Simulation summary

Calculations on the etch step (*O)3SiCl + HF(g) → (*O)2SiClF + *OH (HF breaking the Si-O back bond) on amorphous SiO2 with 4.1 OH per nm² (at the Si that starts bonded to O at 1.61, O at 1.63, O at 1.64 and Cl at 2.01 Å, whose 1.64 Å bond breaks, 1.45 nm² cell) with transition-state theory on HSE06-D3(BJ)//r2SCAN+rVV10 with a ωB97M-V cluster correction (remark: r2SCAN+rVV10 missed its lab check on barriers; one patch of a glass that a learned potential made; one site of one small amorphous model; the surface is metastable, as it has a lower form) yield a log10 of the reaction rate per free site in s⁻¹ from the gas phase at 1 Torr and 25 °C of -11.1, a log10 of the reaction rate per free site in s⁻¹ from the gas phase at 1 Torr and 250 °C of -5.4, a log10 of the reaction rate per free site in s⁻¹ from the gas phase at 1 Torr and 600 °C of -2.2, a base-10 logarithm of the first-order rate constant in s⁻¹ for reaction of the adsorbed reactant at 25 °C of -11.1, a base-10 logarithm of the first-order rate constant in s⁻¹ for reaction of the adsorbed reactant at 250 °C of -1.1 and a base-10 logarithm of the first-order rate constant in s⁻¹ for reaction of the adsorbed reactant at 600 °C of 4.2.

With transition-state theory on HSE06-D3(BJ)//r2SCAN+rVV10, we obtain for the etch step (*Si)2(*SiH)SiH + HBr(g) → (*Si)2(*SiH)SiBr + H2(g) (HBr replacing H) on dimer-reconstructed Si(100)-(2×1) surface with each dimer atom capped by one H (1.18 nm² slab cell) (remark: r2SCAN+rVV10 missed its lab check on barriers) a log10 of the reaction rate per free site (s⁻¹) from the gas at 1 Torr and 25 °C of -12.3, a log10 of the reaction rate per free site (s⁻¹) from the gas at 1 Torr and 250 °C of -5.7, a log10 of the reaction rate per free site (s⁻¹) from the gas at 1 Torr and 600 °C of -2.0, a log10 of the first-order rate constant in s⁻¹ for reaction of the adsorbed reactant at 25 °C of -6.8, a log10 of the first-order rate constant in s⁻¹ for reaction of the adsorbed reactant at 250 °C of 1.4 and a log10 of the first-order rate constant in s⁻¹ for reaction of the adsorbed reactant at 600 °C of 5.7.

Calculations on the reaction SiH3Cl(g) → SiH3* + Cl* (dissociative adsorption) at the two atoms of one dimer (bare Ge and bare Ge) on otherwise H-terminated Si(001)-(2×1) (in-plane supercell area 2.36 nm²) with transition-state theory on rev-vdW-DF2//r2SCAN+rVV10 (remark: r2SCAN+rVV10 missed its lab check on barriers) yield a log10 of the reaction rate per free site in s⁻¹ from the gas at 1 Torr and 400 °C of 1.1, a log10 of the reaction rate per free site in s⁻¹ from the gas at 1 Torr and 600 °C of 1.3, a log10 of the reaction rate per free site in s⁻¹ from the gas at 1 Torr and 800 °C of 1.5, a log10 of the reaction rate per free site in s⁻¹ from the gas at 1 Torr and 1000 °C of 1.7, a log₁₀ of the first-order rate constant for reaction from the adsorbed state, in s⁻¹, at 400 °C of 8.6 and a log₁₀ of the first-order rate constant for reaction from the adsorbed state, in s⁻¹, at 600 °C of 9.3.

Calculations on the etch step (*N)2(*NH)Si(OH) + H2O(g) → (*N)(*NH)Si(OH)2 + *NH (H2O breaking the Si-N back bond (to *N)) on β-Si3N4(0001) surface with 6.0 OH groups and 6.0 NH groups per nm² (A_cell = 1.50 nm²) with transition-state theory on rev-vdW-DF2//r2SCAN+rVV10 (remark: r2SCAN+rVV10 missed its lab check on barriers; the surface is metastable, as it has a lower form) yield a log10 of the reaction rate per free site in s⁻¹ from the gas phase at 1 Torr and 25 °C of -20.8, a log10 of the reaction rate per free site in s⁻¹ from the gas phase at 1 Torr and 250 °C of -11.2, a log10 of the reaction rate per free site in s⁻¹ from the gas phase at 1 Torr and 600 °C of -6.0, a base-10 logarithm of the first-order rate constant in s⁻¹ for reaction of the adsorbed reactant at 25 °C of -18.9, a base-10 logarithm of the first-order rate constant in s⁻¹ for reaction of the adsorbed reactant at 250 °C of -5.6 and a base-10 logarithm of the first-order rate constant in s⁻¹ for reaction of the adsorbed reactant at 600 °C of 1.5.

With transition-state theory on HSE06-D3(BJ)//r2SCAN+rVV10 with a ωB97M-V cluster correction, we obtain for the reaction GeH3(g) + H* → GeH4(g) (abstraction by a radical) at a surface Ge atom on H-covered Ge(111) (1.25 nm² cell) (remark: r2SCAN+rVV10 missed its lab check on barriers) a log10 of the reaction rate per free site in s⁻¹ from the gas at 1 Torr and 300 °C of 2.8, a log10 of the reaction rate per free site in s⁻¹ from the gas at 1 Torr and 400 °C of 3.0, a log10 of the reaction rate per free site in s⁻¹ from the gas at 1 Torr and 500 °C of 3.2, a log₁₀ of the first-order rate constant for reaction from the adsorbed state, in s⁻¹, at 300 °C of 10.7, a log₁₀ of the first-order rate constant for reaction from the adsorbed state, in s⁻¹, at 400 °C of 11.1 and a log₁₀ of the first-order rate constant for reaction from the adsorbed state, in s⁻¹, at 500 °C of 11.4.